DFT results

Crystal & Space group & System & Theory & Remark & Result \\
\hline
NiAl & Pm-3m & (111) equi-biaxial tensile straining with free Poisson relaxation perpendicular to the plane & r2SCAN & past the first instability in r2SCAN & shortest Al–Al bond length at peak stress among bonds present in the unstrained crystal 3.18 Å; largest separation of initially neighboring aluminum atoms at the highest stress reached 3.18 Å \\
Dy2O3 & Ia-3 & interstitial P & r2SCAN with HSE06 band edges & a lower state may be missing; the host's gap may be too narrow; 4f levels left out & ε(+1/-1) − Ev 3.67 eV; Ec − ε(+1/-1) 1.78 eV; ε(-1/-3) − Ev 4.00 eV; Ec − ε(-1/-3) 1.45 eV \\
gaseous Co(CO)3(NO) & - & name: tricarbonyl(nitrosyl)cobalt & ωB97M-V without VV10//ωB97X-D3(BJ) & spin-contaminated & μ 1.07 D \\
amorphous In-Ga-Zn-O (In:Ga:Zn = 2:1:1) & - & O atom (bonded to 2 In and 1 Ga; to 2 In, 1 Ga and 1 Zn without the defect; 3.66 Å from the defect) at an O vacancy (charge 0; the missing O was bonded to 1 In, 1 Ga and 1 Zn; nearest metals Zn at 1.5 Å, Ga at 1.7 Å, In at 2.1 Å, Ga at 2.9 Å and Zn at 3.5 Å) & r2SCAN & not checked against measurements; a learned potential made the glass; with the core hole its sign may differ & initial-state ΔBE(O 1s) vs. the O mean in the defect-free film -0.03 eV; initial-state ΔBE(O 1s) vs. the same atom without the defect -0.32 eV \\
Σ37 (750)[001] symmetric tilt grain boundary in bcc Mo & - & - & PBEsol + Landauer transport & the same calculation in r2SCAN missed its lab check & area-normalized resistance 0.605 fΩ m²; mean reflection coefficient for electrons 42.5 %; ballistic Landauer conductance per unit area 0.7029 ×10¹⁵ S/m² \\
gaseous SrMe⁻ & - & singlet, anion of: methylstrontium & ωB97X-D3(BJ) & - & zero-point energy 0.856 eV; lowest harmonic frequency 261 1/cm; highest harmonic frequency ω_max 3005 1/cm \\
gas-phase dissociation PEt → P + C2H5 & - & - & ωB97M-V//ωB97X-D3(BJ) & not checked against measurements & BDE(0 K) 2.64 eV \\
isolated system of one neutral silicon atom and one neutral niobium atom & - & lowest electronic state found, unrestricted calculation & scalar-relativistic CCSD(T) & unlike r2SCAN's & net number of unpaired electrons at 1.5 Å 1 \\
hydroxylated (-111) surface of monoclinic ZrO2, with 4.5 bridging OH groups per nm² & - & Hf(NO3)4 adsorbed, cell footprint 1.33 nm² & r2SCAN+rVV10 & includes a rearrangement of the surface; the adsorbed molecule has a nearly broken bond & shortest adsorbate–surface Hf–O distance (Hf of the adsorbate, O of the surface) 2.09 Å; shortest adsorbate–surface O–Zr distance (O of the adsorbate, Zr of the surface) 2.30 Å; shortest adsorbate–surface O–H distance (O of the adsorbate, H of the surface) 1.79 Å; max. Δd/d0 of the molecule's Hf-O bonds on adsorption 63 %; net charge of the adsorbed molecule by Bader charge analysis -0.28 e \\
gaseous BOI⁺ & - & doublet, cation of: iodooxoboron & ωB97X-D3(BJ) & - & d(B–O) 1.196 Å; d(B–I) 2.076 Å; iodine–boron–oxygen angle 180 degrees \\
β-Si3N4(0001) with 6.0 OH and 6.0 NH per nm² & - & etch step (*N)2(*NH)Si(OH) + HF(g) → (*N)2SiF(OH)···*NH2 (HF adding across the Si-N back bond (to *NH)), 1.50 nm² cell & transition-state theory on rev-vdW-DF2//r2SCAN+rVV10 & r2SCAN+rVV10 missed its lab check on barriers; the surface is metastable, as it has a lower form & log₁₀[r(1 Torr, 25 °C)/s⁻¹] for reaction from the gas phase (r per free site) -8.1; log₁₀[r(1 Torr, 250 °C)/s⁻¹] for reaction from the gas phase (r per free site) -3.7; log₁₀[r(1 Torr, 600 °C)/s⁻¹] for reaction from the gas phase (r per free site) -1.3; log10 of the rate constant in s⁻¹ for reaction from the adsorbed state at 25 °C -6.5; log10 of the rate constant in s⁻¹ for reaction from the adsorbed state at 250 °C 1.6; log10 of the rate constant in s⁻¹ for reaction from the adsorbed state at 600 °C 5.8 \\
polycrystalline CsCl-type RuAl interconnect with a 1 nm non-conducting liner & - & trench twice as deep as wide, 295 K, diffuse walls, grain length three times the conductor's width & r2SCAN + a Boltzmann-Landauer line model & not checked against measurements; some of the line model's inputs missed their lab checks; the grain boundaries' resistance may not be converged; a grain boundary is taken without spin, though a magnetic state lies lower; another form of a grain boundary would change it & resistance per length, 12 nm wide trench 678 Ω/μm \\
hydroxylated α-quartz SiO2(0001) with 9.7 geminal silanols per nm², after adsorption of 4.2 HF per nm² & - & simulation cell with a 1.44 nm² cross-section parallel to the surface & r2SCAN+rVV10 & a rebuilt layer, which a real surface needn't reach & initial-state mean Bader charge of the surface oxygen atoms that go on to bond 1 added H -1.69 e; mean net atomic charge (Bader) after modification, surface O with 1 added H neighbours -1.50 e; average initial length of the O–Si back bonds left unbroken by the modification, for surface O atoms that bond to 1 added H 1.612 Å; mean d(O–Si) of intact back bonds, post-modification, surface O with 1 added H 1.597 Å \\
(Sc, F) co-substituted perovskite CaTiO3 (1 Sc on Ti sites and 1 F on O sites per 8 formula units) & - & stress-free P1 cell, most stable ordering found, pseudocubic frame with a ≤ b ≤ c & LDA & not checked against measurements; functionals disagree on how polar it is; includes local shifts around the defects & average a-axis polar displacement of titanium atoms 0.018 Å; site-averaged Ti polar displacement δb 0.007 Å; c component of the average Ti polar displacement 0.000 Å \\
an antiparallel bilayer of HfS2 on ZrS2 in AbC BaC stacking & - & sites lettered from the bottom, anions in capitals, strained to a common lattice & optB86b-vdW & not checked against measurements; sensitive to the choice of valence shells & energy difference relative to the AbC AcB stacking configuration 2.33 meV per unit cell; d_int (distance between the layers' facing atomic planes) 3.017 Å \\
cluster of 4 Au atoms on a single layer of 1T-HfS2 & - & lowest total energy among the structures sampled, no cluster-surface reaction & rev-vdW-DF2 & the same calculation in r2SCAN+rVV10 missed its lab check; rests on an intact structure that is metastable against reacting with the surface & binding energy per atom relative to isolated adatoms (positive = bound) 0.97 eV; E_(N−1) + E1 − EN (adsorbed clusters and isolated adatom) 1.17 eV \\